We ran DFT-PBEsol on FeSbSe (space group P2_1/c, #14) (-2.4% biaxial strain in the (001) plane) and found that its theoretical smallest direct gap is 0.639 eV.

When MoW3S7Te (space group P3m1, #156) is calculated with PBEsol+DMFT, the largest lasting moment of a d shell in the paramagnet is 0.000 μB and the largest instantaneous moment of a d shell is 1.729 μB.

When Ti2Pt3S3Se7 (space group P3m1, #156) (at 1 GPa) is calculated with rev-vdW-DF2, the volume is 20.1 Å³ per atom.

We ran DFT-r2SCAN on blue gold (AuIn2) (+3% biaxial strain in the (110) plane, other dimensions held) (remark: doubtful) and found that its energy relative to the unstrained cell is 16.97 meV/atom.

When NiPdPt6Ge4 (space group Pm, #6) is calculated with DFT-HSE06, the theoretical band gap is 0.00 eV.

When Mg4TaNbO9 (space group P3c1, #158) is calculated with DFT-PBEsol, the volume is 10.7 Å³ per atom.

When CoPt3 (space group P4/nmm, #129) is calculated with optB88-vdW (remark: doubtful: it includes the strain energy of another functional's geometry), the energy of formation is 0.01 eV per atom.

When Sr2N (space group R-3m, #166) is calculated with rVV10 (remark: without LO-TO splitting), the top optical phonon is 349 cm⁻¹.

We ran DFT-r2SCAN on Cu5Zn2Ga (space group I4/mmm, #139) and found that its density of states within about 0.2 eV of the Fermi level is 0.269 states/eV per atom.

We ran SCAN on cubic PbVO3 (space group Pm-3m, #221) (remark: doubtful) and found that its largest spin moment on one atom is 1.059 μB.

When CoNi4 (space group I4/mmm, #139) (on the lattice of RhNi4) is calculated with DFT-PBEsol, the mean distance to the nearest neighbour is 2.484 Å and the mean distance from the Co site to its 12 nearest neighbours is 2.500 Å.

We ran MACE-MPA-0 (machine-learned potential) on AgAlPbTe4 (space group I-4, #82) and found that its energy of formation is -0.22 eV per atom.